Simulation summary

crystal	symmetry	case	functional	remark	result
polar orthorhombic Hf0.5Zr0.5O2 (space group 29) with cation-site Mg at 6.25% and compensating O vacancies on 3.12% of the O sublattice	-	(111) film, 0% biaxial strain, Hf15Zr15Mg2O62 SQS cell, homogeneous polarization switching via the tetragonal phase	DFT (PBEsol)	the same calculation in r2SCAN+rVV10 missed its lab check; the tetragonal structure is distorted; real films switch at far lower fields	intrinsic coercive field from the path's steepest slope (forward) 9.9 MV/cm; intrinsic coercive field from the path's steepest slope (backward) 8.8 MV/cm
bare (10-10)-oriented AlN surface	-	ordered monolayer of the phosphonic acid C18H39O3P (R-PO(OH)2 → RPO3H* + H*, R = octadecyl, H* on a surface anion), 4.32 × 10¹⁴ molecules/cm², 2 per cell	rev-vdW-DF2	protons moved, so the layer isn't quite the equation's product; the molecules pull a cation off the surface, and may etch it	number of gauche bonds in the tails 0 per cell; mean number of bonds to the surface 3 per molecule; mean bond length from the molecule's O to the surface's Al 1.83 Å
H on an interstitial site of the Al-terminated θ-CuAl2(001) / Ta-terminated WC-type TaN(0001) coincidence interface	-	one solute per 1.08 nm² of interface, lattice-matched at 3:15 surface cells with a 15° twist, mismatch strain of 0.1% and -3.7% taken up by TaN	DFT (r2SCAN)	not checked against measurements; an idealized interface, with no sites tried inside the TaN	segregation energy from an interstitial site in bulk CuAl2 (negative if bound) (most stable site) -0.35 eV
amorphous Si3N4 at surface coverages of 4.3 nm⁻² for NH2 and 4.3 nm⁻² for NH	-	band of the antisymmetric Hf-Cl stretch of Cl bonded to Hf (mixed with the Hf-N stretch of NH2 bonded to Hf and Si; one mode per cell) at the reacting site after the step N-H* + HfCl4 → N-HfCl3* + HCl, supercell cross-section 1.2 nm²	r2SCAN+rVV10	one small patch, and a learned potential made the glass; the product may have lower forms	mean length of the stretching bonds 2.342 Å; Cartesian force constant between the bond's two atoms (along the bond) 13.1 eV/Å²
hexagonal La2O3	P-3m1	Hf on La's site next to interstitial H, charge +2, C1 symmetry	RPBE at r2SCAN's lattice	-	bond length H-O (at the defect) 0.996 Å; distance H···O (to the nearest acceptor that the defect's H faces) 1.676 Å
interstitial O near the interface of SiO2 on 4H-SiC(1-100)	-	1.8 Å into the 4H-SiC from interface 2, bonded to 1 C + 1 Si at charge +2, bonded to 3 Si at charge -2, Fermi level at the VBM of 4H-SiC, against O2 molecules	HISS	one site in one model; not checked against measurements	formation energy (charge +2) -0.95 eV; formation energy (charge +1) -1.40 eV; formation energy (charge -2) 6.48 eV
amorphous Ga-Zn mixed oxide with a molar Ga-to-Zn ratio of 1:5	-	O atom (bonded to 1 Ga and 3 Zn; 3.23 Å from the defect) at an O vacancy holding two H (charge 0; as two H on metals; the missing O was bonded to 1 Ga and 3 Zn; nearest metals Ga at 1.6 Å, Zn at 2.1 Å, Zn at 2.2 Å, Zn at 3.0 Å and Zn at 3.5 Å)	DFT (r2SCAN)	such values missed their lab check; a learned potential made the glass; includes a lasting rearrangement of the glass	quadrupole coupling C_Q of ¹⁷O 1.57 MHz; field-gradient asymmetry η 0.51
gaseous SiMe(NH2)3	-	name: triamino(methyl)silane	binary-encounter-Bethe (BEB) theory on G0W0 levels//ωB97X-D3(BJ)	not checked against measurements	total electron-impact ionization cross section at 10 eV 0.125 Å²; total electron-impact ionization cross section at 12 eV 0.810 Å²; total electron-impact ionization cross section at 15 eV 2.35 Å²; total electron-impact ionization cross section at 20 eV 5.61 Å²; total electron-impact ionization cross section at 30 eV 10.3 Å²; total electron-impact ionization cross section at 50 eV 14.2 Å²
4H-SiC	P63mc	Mg on Si's site next to a vacancy of C, 4H polytype, charge 0, Cs symmetry, local vibrational mode: the highest of 3, mostly of atoms other than the defect's Mg, in a phonon gap	HSE06 at r2SCAN's lattice	its lab check passed, but had no case like this	harmonic wavenumber 701 cm-1
beta-gallium sesquioxide	C2/m	nearest-neighbor S_O–V_Ga pair, charge 0, spin 1/2, on the Ga site with 4 O at a mean 1.84 Å and the O site with 3 Ga at a mean 1.87 Å, about C1 symmetry, nucleus: Ga with 6 O at 1.93 to 2.05 Å, 3.08 Å from the atom with the most spin	hybrid DFT (HSE06)	a lower, rearranged state exists; the isotropic part lacks core polarization	principal ⁶⁹Ga hyperfine value (smallest in size) 34.7 MHz; principal ⁶⁹Ga hyperfine value (middle in size) 34.8 MHz; principal ⁶⁹Ga hyperfine value (largest in size) 41.6 MHz
iPrOH adsorbed on bare GaAs(110)	-	molecular adsorbate, areal density 0.74 nm⁻²	r2SCAN+rVV10	-	net Bader charge on the adsorbate 0.01 e; vacuum level shift on adsorption -0.68 eV
TaN	P-62m	W migration by the vacancy mechanism, on Ta's site, paired with a vacancy of Ta	optB86b-vdW on r2SCAN geometries	the same calculation in r2SCAN missed its lab check; may not be converged with the cell's size; a lower path may be missing	activation energy of diffusion at a fixed vacancy concentration 3.94 eV
Li and Hf co-doped wurtzite GaN (8.33% and 16.7% of cation sites, respectively)	-	stress-free, one Ga36Hf8Li4N48 SQS, homogeneous ferroelectric reversal along the path through the layered-hexagonal nonpolar reference	DFT (LDA)	not checked against measurements	switching barrier 251.7 meV per formula unit; energy of the reversed state relative to the start, with the dopants left in place 2.4 meV per formula unit; spontaneous polarization (half the charge switched along c) 125.7 μC/cm²
hydroxylated wurtzite ZnO(0001) surface with 5.6 OH per nm² in bridge sites	-	surface Zn atom (bonded to 4 O; 1.3 Å below the adsorbate-free surface's top heavy atom; one of 4 alike) beside reacted GaEt3 (split into C4H10Ga (on O) and C2H5 (on Zn)), areal coverage of 0.92 per square nanometer	PBEsol ΔSCF on r2SCAN+rVV10 geometries	its lab check passed, but had no case like this; the slab has an unscreened polarization field; the slab's own field lowers the top's lines by roughly 0.2 eV against the substrate's; other products may be lower	core-level Zn 2p3/2 binding-energy shift (relative to the substrate's own line) 0.40 eV
gas-phase DEA of AsH2(hmds) with loss of a neutral bis(trimethylsilyl)aminyl radical to give AsH2⁻	-	hmds: bis(trimethylsilyl)amido	B2GP-PLYP-D3(BJ)//ωB97X-D3(BJ)	not checked against measurements	thermochemical threshold energy at 0 K 1.87 eV
zircon-type hafnium(IV) silicate	-	nearest-neighbor B_Si–Ti_Hf pair, charge 0, spin 1/2, about Cs symmetry, nucleus: Hf with 8 O at 2.09 to 2.31 Å, 2.31 Å from the atom with the most spin	PBEsol on HSE06 geometries	a lower, rearranged state exists	net spin on the atom (in its Voronoi cell) -0.010 electrons
columbium carbide (NbC)	Fm-3m	vacancy-mediated migration of Zn, Nb-site substitutional–vacancy pair, vacancy also on the Nb site	PBEsol on r2SCAN geometries	not checked against measurements; the ideal crystal is unstable in this method	solute-vacancy binding energy (positive if they attract) -0.07 eV
Sc at the Σ17 (410)[001] symmetric tilt grain boundary in fcc Cu	-	one solute atom per 0.79 nm²	DFT (r2SCAN)	only its sign was checked against measurements	Rice-Wang change in the work of separation per solute atom (negative if embrittling) (solute at its most stable site on either fracture surface) 0.73 eV; change in the work of separation per area (solute at its most stable site on either fracture surface) 0.15 J/m²
Rh(111) (clean surface)	-	ordered monolayer of the amine C10H6F17N (R-NH2 → RNH2*, R = 1H,1H,2H,2H-perfluorodecyl), 3.22 × 10¹⁴ molecules/cm², 2 per cell	optB88-vdW on rev-vdW-DF2 geometries	not checked against measurements; noisy by about 0.05 eV	work function of the uncoated surface 5.46 eV
arsenic vacancy near the Al2O3/In0.5Ga0.5As(110) interface	-	depth 5.0 Å into In0.5Ga0.5As from interface 1 (top In0.5Ga0.5As(110)/Al2O3 interface), bonded to 2 Ga and 2 In	HISS	one site in one model; one charge is only metastable; includes a wider rearrangement of the stack; the same calculation in HSE06 missed its lab check	transition level above valence band of In0.5Ga0.5As (+1/0) 0.97 eV
baddeleyite-type hafnium(IV) oxide	-	nearest-neighbor Mg_Hf–Sc_Hf pair, charge 0, spin 1/2, about C1 symmetry, nucleus: Mg with 7 O at 2.00 to 2.44 Å, part of the defect, 2.44 Å from the atom with the most spin	PBEsol on HSE06 geometries	the isotropic part lacks core polarization	isotropic ²⁵Mg hyperfine coupling a 0.22 MHz; axial ²⁵Mg hyperfine coupling b (A∥ = a + 2b) -0.25 MHz
initially bare NbN(100), after replacing 1.3 N per nm² by 3 Cl each	-	reaction N(surface) + 3/2 Cl2(g) → 3 Cl(surface) + 1/2 N2(g), 0.78 nm^2 surface supercell	r2SCAN+rVV10	not checked against measurements	mean reaction energy (from zero up to this coverage) -5.91 eV
gas-phase reaction Mo(OH)2Cl2 + H2O → Mo(OH)3Cl + HCl	-	-	transition-state theory with Eckart tunneling on CCSD(T)//ωB97X-D3(BJ)	the same calculation in ωB97M-V missed its lab check on rates; overstated, as the saddle lies below the reactants; its basis overbinds saddles with such heavy atoms, so the barrier is probably too low	log10 of the rate constant in cm³ molecule⁻¹ s⁻¹ (100 °C, high-pressure limit) -14.2; log10 of the rate constant in cm³ molecule⁻¹ s⁻¹ (200 °C, high-pressure limit) -13.6; log10 of the rate constant in cm³ molecule⁻¹ s⁻¹ (300 °C, high-pressure limit) -13.4; log10 of the rate constant in cm³ molecule⁻¹ s⁻¹ (400 °C, high-pressure limit) -13.4
freestanding (100)-oriented Hf0.5Zr0.5O2 thin film 6 cation layers thick, cut from the ferroelectric orthorhombic Pca2_1 phase	-	polar axis c, Hf and Zr in alternate planes, 1×2 cell, bare, doped with 1 Ce for Hf per 51 Å² cell, dopants in the outermost cation layer at the face with the lower vacuum level before doping	one-shot HSE06 on r2SCAN+rVV10 orbitals and geometries	not checked against measurements; the doped film is only metastable; includes a lasting rearrangement of the host	solution energy (taking up fluorite CeO2 and giving off monoclinic HfO2) -0.390 eV per Ce